{"formula": "Ta3AlC2 MAX phase", "case": "Fe-for-Al substitution (FeAl), doped with 25% iron", "xc": "GGA-PBE", "DOS near E_F (about ±0.4 eV) [states/eV per atom]": 0.315, "spin polarization ratio near the Fermi energy [%]": 1.13, "total spin moment per cell [μB]": 1.662, "largest local magnetic moment (spin contribution) [μB]": 1.688}
{"formula": "CuO (copper monoxide)", "sg": "P6_3mc, No. 186", "xc": "LDA (VWN)", "DOS near E_F (about ±0.4 eV) [states/eV per atom]": 0.997}